Computed values

Within r2SCAN+rVV10, one W atom on free-standing graphene with a single C vacancy, at 2% biaxial tension (remark: not checked against measurements; leaving the opening costs more) is found to have a barrier to pass through the sheet from where it lands of 3.61 eV. the loss of one H atom from adsorbed SiHOH to the Ru(0001) surface, leaving SiOH* and H* was studied in rev-vdW-DF2 (remark: not checked against measurements; a bond is so stretched that an adsorbate may be little more than its pieces), where its reaction energy (each species adsorbed separately) equals -0.17 eV. the conversion of adsorbed MoO(CH3)Cl3 and adsorbed hydrogen into adsorbed MoOCl3 and adsorbed CH4 on Mo(321) was studied in harmonic transition-state theory on r2SCAN+rVV10//rev-vdW-DF2 (remark: the same calculation in rev-vdW-DF2 missed its lab check on barriers; only an estimate, as no saddle converged; further bonds break past the saddle), where its log10 of the forward rate constant in s⁻¹ (200 °C, per site at unit coverages) equals 4.2, its log10 of the forward rate constant in s⁻¹ (300 °C, per site at unit coverages) equals 5.9, its log10 of the forward rate constant in s⁻¹ (400 °C, per site at unit coverages) equals 7.1 and its log10 of the backward rate constant in s⁻¹ (300 °C, per site at unit coverages) equals 3.2. A C atom (in C5H2F6O2; bonded to 2 C and O) of reacted hexafluoroacetylacetone (enol) (turned into C6H5F6O2 (with CH3 from the slab, on Si)) on CH3-terminated amorphous SiO2 (4.1 Si-CH3 nm⁻²) (surface coverage 0.69 nm⁻²) was studied in HSE06 ΔSCF on r2SCAN+rVV10 geometries (remark: its lab check passed, but had no case like this; one small patch, and a learned potential made the glass; other products may be lower), where its core-level C 1s binding energy (from the vacuum level of the adsorbate-free surface, calibrated to one measured line) equals 292.15 eV.